magnesium rhodium hydride Mg3Rh2H12 (space group Pn-3, #201) by r²SCAN -> first-step weight loss due to H2 release 1.73 %
yttrium thorium hydride Y3ThH6 (space group R-3m, #166) by r2SCANh -> first-step weight loss due to H2 release 1.20 %
SrCaRuH6 (space group F-43m) by r²SCAN -> first-step weight loss due to H2 release 1.29 %